Simulation summary

C5H4AgN5O4 (space group P21/c)
functional: r2SCAN+rVV10
Bader partial charge averaged over Ag sites: 0.67 e
Bader partial charge averaged over C sites: 0.90 e
Bader partial charge averaged over O sites: -0.74 e
Bader partial charge averaged over N sites: -0.68 e
Bader partial charge averaged over H sites: 0.29 e

intermetallic MgTa4Pt5 (space group P4/mmm)
functional: r2SCAN
imaginary part of the dielectric constant due to interband transitions at 0.5 eV: 65
imaginary part of the dielectric constant due to interband transitions at 0.75 eV: 38
imaginary part of the dielectric constant due to interband transitions at 1 eV: 40
imaginary part of the dielectric constant due to interband transitions at 1.25 eV: 37
imaginary part of the dielectric constant due to interband transitions at 1.5 eV: 33
imaginary part of the dielectric constant due to interband transitions at 2 eV: 25

WMnFe4 (space group F-43m)
functional: r2SCAN
reflectance (λ = 450 nm): 55 %
reflectance (λ = 550 nm): 62 %
reflectance (λ = 633 nm): 61 %
reflectance (λ = 650 nm): 61 %

francium cobalt bromide (Fr3CoBr5) (space group I4/mcm)
functional: HSE06
calculated minimum direct band gap: 4.11 eV
calculated E_g^SOC: 3.89 eV

NbSe2Br2 (space group C2/m)
functional: r2SCAN+rVV10
effective mass of electrons at an angle of 34° to the crystallographic c axis: 0.33 m₀
electron effective mass m* along a direction tilted 34° from the reciprocal axis a*: 3.2 m₀
electron effective mass along [010]: 6.6 m₀

Rb2KYbF6 (space group P21/c)
functional: r2SCAN
per-atom electron population of the occupied Yb(4f) states: 13
occupied Yb 4f band center relative to the valence band maximum: -1.08 eV
per-atom electron population of the occupied F(2p) states: 5.7
occupied F 2p band center relative to the valence band maximum: -2.89 eV

CaPdO3 (space group R-3)
functional: r2SCAN
volume: 12.5 Å^3/atom

TiHSeCl (space group R3m)
functional: r2SCAN+rVV10
density of states effective mass for electrons: 5.3 m₀
effective density of states at the conduction band edge at room temperature: 3.1e+20 per cm³
splitting between the lowest and second-lowest conduction bands: 0.19 eV
m_h*: 0.89 m₀
hole density-of-states effective mass: 3.3 m₀
hole effective density of states (Nv) at room temperature: 1.5e+20 per cm³

YZr2 (space group Cmcm)
functional: r2SCAN
remark: metallic, and in good metals electrons carry most of the heat
ratio of bulk to shear moduli (K/G): 2.00
longitudinal elastic wave velocity (v_l): 4.48 km s⁻¹
transverse elastic wave velocity v_t: 2.45 km s⁻¹
mean acoustic wave velocity: 2.74 km s⁻¹
Debye temp.: 274 K
κ_ph,min: 0.59 W m-1 K-1

Ca6Mg7 (space group R-3m)
functional: r2SCAN
Fermi-level DOS projected onto Ca 3d orbitals (per eV per Ca atom): 0.80

V8N (space group P42/mnm)
functional: r2SCAN
compression modulus: 214 GPa

lithium silver ruthenium oxide (LiAg3Ru2O6) (space group C2/m)
functional: r2SCAN
imaginary part of the dielectric constant due to interband transitions at 3 eV: 8.0
imaginary part of the dielectric constant due to interband transitions at 5 eV: 6.0

Sr2MnNi3Ge4 (space group P-4m2)
functional: r2SCAN
worst-axis ρ_0λ: 44.9 ×10⁻¹⁶ Ω m²
transport spin polarization P_t: 23 %

Zr4Nb2C3As3 (space group C2/c)
functional: r2SCAN
V_zz(Nb): 2.58 ×10²¹ V/m²
asymmetry parameter of the electric field gradient at Nb: 0.49
magnitude of the Nb quadrupole coupling constant: 19.9 MHz
frequency of the uppermost Nb NQR line: 3.26 MHz

SrTeSe2 (space group Pmn21)
functional: r2SCAN+rVV10 shifted to the HSE06 gap
a-axis refractive index at 589 nm: 5.20
real part of the refractive index for E ∥ b at 589 nm: 2.49
refractive index n_c at 589 nm: 4.64

Mn3Ni (space group P63/mmc)
functional: r2SCAN
μ_Ni: 0.32 μ_B